Crystal; Space group; Functional; Result
Br4 F2 Tl2 U1; C2/m, monoclinic; r²SCAN+U shifted to the HSE06 gap; "refractive index at long wavelengths 1.92; electronic permittivity 3.67; refractive index at 589 nm 1.96; birefringence at long wavelengths 0.117; birefringence at 589 nm 0.132; Abbe number 28"
O6 Pa2 V1; Pnnm, orthorhombic; r²SCAN shifted to the HSE06 gap; "refractive index at long wavelengths 2.36; electronic permittivity 5.58; refractive index at 589 nm 2.72; birefringence at long wavelengths 0.297; birefringence at 589 nm 0.676; onset of direct absorption at 1 per μm 1.93 eV"
Bi1 Br6 K1 V1; P-31c, trigonal; r²SCAN+U+rVV10 shifted to the HSE06 gap; "refractive index at long wavelengths 1.99; electronic permittivity 3.94; refractive index at 589 nm 2.07; birefringence at long wavelengths 0.068; birefringence at 589 nm 0.087; Abbe number 15"
Cu3F8; P21/c; r²SCAN shifted to the HSE06 gap; "refractive index at long wavelengths 2.05; electronic permittivity 4.19; refractive index at 589 nm 2.43; birefringence at long wavelengths 0.363; birefringence at 589 nm 0.734; onset of direct absorption at 1 per μm 2.51 eV"
Ag1 Au1 Br6 Rb1; P1, triclinic; r²SCAN+rVV10 shifted to the HSE06 gap; "refractive index at long wavelengths 2.38; electronic permittivity 5.64; refractive index at 589 nm 2.36; birefringence at long wavelengths 0.866; birefringence at 589 nm 0.951; onset of direct absorption at 1 per μm 1.37 eV"
Cl8 In2 Pa1 Sr1; Pmmm, orthorhombic; r²SCAN+rVV10 shifted to the HSE06 gap; "refractive index at long wavelengths 1.91; electronic permittivity 3.66; refractive index at 589 nm 1.97; birefringence at long wavelengths 0.065; birefringence at 589 nm 0.080; onset of direct absorption at 1 per μm 3.28 eV"
Na2 S6 Sb2 U1; C2/m, monoclinic; r²SCAN+rVV10 shifted to the HSE06 gap; "refractive index at long wavelengths 2.61; electronic permittivity 6.80; refractive index at 589 nm 2.81; birefringence at long wavelengths 0.393; birefringence at 589 nm 0.512; onset of direct absorption at 1 per μm 2.88 eV"
Cu1 Rb1 S3 Ti1; P21/m, monoclinic; r²SCAN shifted to the HSE06 gap; "refractive index at long wavelengths 2.78; electronic permittivity 7.75; refractive index at 589 nm 3.35; birefringence at long wavelengths 0.624; birefringence at 589 nm 1.250; onset of direct absorption at 1 per μm 1.16 eV"
Li1 Na2 P1; P63/mmc, hexagonal; r²SCAN shifted to the HSE06 gap; "refractive index at long wavelengths 2.47; electronic permittivity 6.11; refractive index at 589 nm 2.89; birefringence at long wavelengths 0.099; birefringence at 589 nm 0.342; onset of direct absorption at 1 per μm 1.61 eV"
Ag1 Ba1 F1 S1; P4/nmm, tetragonal; r²SCAN shifted to the HSE06 gap; "refractive index at long wavelengths 2.19; electronic permittivity 4.79; refractive index at 589 nm 2.31; birefringence at long wavelengths 0.035; birefringence at 589 nm 0.061; onset of direct absorption at 1 per μm 2.56 eV"
C20H30Br2Th; Fmm2; r²SCAN+rVV10 shifted to the HSE06 gap; "refractive index at long wavelengths 1.73; electronic permittivity 3.01; refractive index at 589 nm 1.77; birefringence at long wavelengths 0.071; birefringence at 589 nm 0.082; Abbe number 27"
CsCeHgS3; Cmcm; r²SCAN+rVV10 shifted to the HSE06 gap; "refractive index at long wavelengths 2.09; electronic permittivity 4.37; refractive index at 589 nm 2.15; birefringence at long wavelengths 0.138; birefringence at 589 nm 0.154; Abbe number 26"
C10H22CoN4O16P4; P-1, triclinic; r²SCAN+U+rVV10 shifted to the HSE06 gap; "refractive index at long wavelengths 1.65; electronic permittivity 2.72; refractive index at 589 nm 1.67; birefringence at long wavelengths 0.135; birefringence at 589 nm 0.143; Abbe number 52"
Ga1 O5 Pb1 Pu1; C2/c, monoclinic; r²SCAN shifted to the HSE06 gap; "refractive index at long wavelengths 2.20; electronic permittivity 4.82; refractive index at 589 nm 2.33; birefringence at long wavelengths 0.049; birefringence at 589 nm 0.100; onset of direct absorption at 1 per μm 2.33 eV"
Bi3 F1 O4; R-3m, rhombohedral; r²SCAN shifted to the HSE06 gap; "refractive index at long wavelengths 2.32; electronic permittivity 5.40; refractive index at 589 nm 2.42; birefringence at long wavelengths 0.052; birefringence at 589 nm 0.057; Abbe number 19"
Na2MoS4; P21/m; r²SCAN+rVV10 shifted to the HSE06 gap; "refractive index at long wavelengths 2.50; electronic permittivity 6.26; refractive index at 589 nm 2.95; birefringence at long wavelengths 0.020; birefringence at 589 nm 0.091; onset of direct absorption at 1 per μm 2.27 eV"